DFT results

Crystal  Case  Functional  Result
intermediate IM2 in the Si-Ge bond-breaking reaction of OH⁻(aq) with the SiGe model cluster Si(OH)3-Ge(SiH3)3  3 further explicit waters, etchant at 1 mol/L, associative path; at this point: with the bond broken and a new group on the center  ωB97M-V/SMD//B3LYP-D4  q_IAO(central Si) 1.94 e; net atomic charge of the leaving Ge from IAO population analysis -0.61 e
the second intermediate in the aqueous cleavage of the Si-H bond of SiH2(OH)-H by F⁻  3 further explicit waters, etchant at 1 mol/L, associative path; at this point: with the bond broken and a new group on the center  ωB97M-V/SMD//B3LYP-D4  q_IAO(central Si) 1.45 e; net atomic charge of the leaving H from IAO population analysis -0.61 e; Wiberg bond order of the new Si–F bond 0.60
fourth transition state for breaking the Si-Ge bond of Si(OH)F2-GeH3 by HF2⁻ in water, with Si(OH)F2-GeH3 as a cluster model of SiGe  3 further explicit waters, etchant at 1 mol/L, associative path; at this point: H transfer  ωB97M-V/SMD//B3LYP-D4  q_IAO(central Si) 2.08 e; net atomic charge of the leaving Ge from IAO population analysis -0.37 e
third transition state in the aqueous cleavage of the Si-Si bond of SiF-Si at a corner of a ten-atom cage cut from silicon and capped with H, as on a (111) face (a cluster model of silicon) by F⁻ with NH4⁺  3 further explicit waters, etchant at 1 mol/L, its parts already together, associative path; at this point: H transfer  ωB97M-V/SMD//B3LYP-D4  q_IAO(central Si) 1.19 e; net atomic charge of the leaving Si from IAO population analysis -0.13 e
the second intermediate in the aqueous cleavage of the Si-C bond of Si(OH)3-CH3 (a cluster model of a low-k organosilicate) by acid hydrolysis with H3O⁺  2 further explicit waters, etchant at 1 mol/L, dissociative path; at this point: with the bond broken and nothing in its place  ωB97M-V/SMD//B3LYP-D4  q_IAO(central Si) 1.97 e; net atomic charge of the leaving C from IAO population analysis -0.67 e